Computed values

ordered Si0.5Ge0.5 in P-4m2, tetragonal
functional: B3LYP
calculated band gap: 1.66 eV
observed: Si0.5Ge0.5 (alloy, amorphous): optical gap = 1.43 eV (film, hydrogenated a-Si,Ge:H, about 50 at.% Ge, magnetron sputtered, Tauc plot)

intermetallic Sc4CoAu2Ga in R-3m, rhombohedral
functional: MACE-MPA-0 (machine-learned potential)
volume: 18.5 Å³/atom